1. the gas-phase reaction MoF5(OH) → MoF5 + OH: r2SCAN-D4//PBE0-D3(BJ) (remark: not checked against measurements) reaction enthalpy for bond cleavage at 298 K 312.6 kJ mol⁻¹
2. amorphous In-Zn oxide (In:Zn = 1:3), Zn atom (neighbours O at 1.87, 1.97, 2.07 and 2.20 Å; nearest metal Zn at 2.70 Å; 2.6 Å from the defect) at an O vacancy (charge +2; the missing O was bonded to 1 In and 3 Zn; nearest metals Zn at 1.7 Å, In at 2.0 Å, Zn at 2.6 Å, Zn at 3.1 Å and Zn at 3.2 Å): HSE06 ΔSCF on r2SCAN geometries (remark: not checked against measurements; a learned potential made the glass; without the cell's charged background, about 0.2 eV higher per unit of positive charge) Zn 2p binding energy relative to the average for zinc in the defect-free film 0.57 eV
3. La-doped wurtzite AlN with La on 16.7% of cation sites, (0001) thin film under -1% biaxial strain, one quasirandom Al40La8N48 supercell, monodomain state: DFT (r2SCAN) (remark: the same calculation in r2SCAN+rVV10 missed its lab check) clamped-film piezoelectric coefficient d33,f along the film normal 2.99 pm/V
4. regular C-C bond with added O near the interface of SiO2 on the polar faces of 4H-SiC (model 4), 1.1 Å deep in 4H-SiC, interface 1, Si-face (0001) 4H-SiC/SiO2: DFT (r2SCAN) (remark: one site in one model; a metastable level in HSE06; the passivant doesn't stay bonded at the defect; the defect moves or rebonds away from this site; includes a wider rearrangement of the stack; the same calculation in HSE06 missed its lab check) defect level (+2/+1) above EV of 4H-SiC 0.60 eV, defect level (+1/0) above EV of 4H-SiC 0.41 eV
5. OH/NH-terminated β-Si3N4(0001) with 6.0 OH nm⁻² and 6.0 NH nm⁻², C atom (in C8H25HfN4; bonded to 3 H and N; C-N 1.44 Å; one of 6 alike) of reacted Hf(NMe2)4 (turned into C8H25HfN4 (with H from the slab, on O)), coverage 0.67 × 10¹⁴ cm⁻²: HSE06 ΔSCF on r2SCAN+rVV10 geometries (remark: its lab check passed, but had no case like this; the surface is metastable, as it has a lower form; other products may be lower) BE(C 1s) relative to E_vac of the surface prior to adsorption (single-line experimental calibration) 290.72 eV
6. a-SiO2 (4.1 Si-CH3/nm²), Hf atom (in a molecule with no bond to the surface; bonded to O and 11 C) of intact adsorbed Hf(MeCp)2Me(OMe), coverage 0.69 × 10¹⁴ cm⁻²: r2SCAN+rVV10 (remark: one small patch, and a learned potential made the glass) interatomic distance between bonded Hf and O atoms 1.95 angstrom, min. Hf-C bond distance 2.25 angstrom, max. Hf-C bond distance 2.56 angstrom, height above the topmost non-hydrogen atom of the adsorbate-free surface 2.6 angstrom
7. gas-phase dissociation MgH(vinyl)⁺ → Mg(vinyl)⁺ + H: ωB97M-V//ωB97X-D3(BJ) (remark: not checked against measurements) fragmentation energy at 0 K 1.12 eV
8. In on Sn's site in free-standing monolayer 1T-SnSe2: r2SCAN+rVV10 favoured charge state q for EF in the middle of the gap -1 e